{"compound": "θ-alumina", "space_group": "C2/m", "system": "nearest-neighbor Hf_Al–F_O pair, charge -1, spin 1/2, on the O site with 3 Al at a mean 1.83 Å and the Al site with 6 O at a mean 1.93 Å, about C1 symmetry, nucleus: Al with 6 O at 1.85 to 1.98 Å, 3.15 Å from the atom with the most spin", "method": "HSE06", "remark": "the isotropic part lacks core polarization", "²⁷Al isotropic hyperfine coupling constant [MHz]": 29.8, "²⁷Al dipolar hyperfine coupling b (A∥ = a_iso + 2b) [MHz]": 1.11}
{"compound": "wurtzite aluminum nitride", "system": "nearest-neighbor Si_Al–Be_Al pair, charge +1, spin 1/2, about Cs symmetry, nucleus: Al with 4 N at 1.89 to 1.90 Å, 2.84 Å from the atom with the most spin", "method": "PBEsol on HSE06 geometries", "remark": "the isotropic part lacks core polarization", "²⁷Al isotropic hyperfine coupling constant [MHz]": 7.67, "²⁷Al dipolar hyperfine coupling b (A∥ = a_iso + 2b) [MHz]": 0.47}